Calculated properties

PBEsol+SOC predicts that H1 Li1 Lu2 O3 in Immm, No. 71 has a m_h* (harmonic average over directions) of 0.744 mₑ. r²SCAN predicts that Hg1 Mg1 O2 in R3̄m, No. 166 has a m_h* (harmonic average over directions) of 1.345 mₑ. HSE06 gives SrPb4Se2S3 in Immm a m_h* (harmonic average over directions) of 0.193 mₑ, an ω_max(Γ) of the simulation cell of 226.1 1/cm and an enthalpy of mixing ΔH_mix from the Immm end members SrPb₄Se₅ and SrPb₄S₅ of 16.18 meV/atom. HSE06 gives NaTl4Br3I2 in C2/m (remark: doubtful) a m_h* (harmonic average over directions) of 1.235 mₑ. LDA predicts that Cd1 Se2 Te1 Zn2 in Cmc2₁, No. 36 has a m_h* (harmonic average over directions) of 0.195 mₑ. r²SCAN+D3(BJ) gives I6 K1 La1 Na2 in R3, No. 146 (remark: doubtful) a m_h* (harmonic average over directions) of 1.252 mₑ. r²SCAN gives Al2 In1 N4 Sc1 in Cm, No. 8 (remark: doubtful) a m_h* (harmonic average over directions) of 0.661 mₑ. r²SCAN+rVV10 gives Li1 P1 Sn1 in P3m1, No. 156 a m_h* (harmonic average over directions) of 0.421 mₑ. revTPSS gives S2 Se1 Te1 Zn4 in P3m1, No. 156 a m_h* (harmonic average over directions) of 0.289 mₑ. AM05 predicts that Cs3 Nb1 Se1 Te3 in R3m, No. 160 has a m_h* (harmonic average over directions) of 1.222 mₑ. AM05 gives Ca6 Se1 Te5 in C2/m, No. 12 a m_h* (harmonic average over directions) of 0.332 mₑ. r²SCAN predicts that Mg1 S4 Sr1 in I222, No. 23 has a m_h* (harmonic average over directions) of 0.823 mₑ.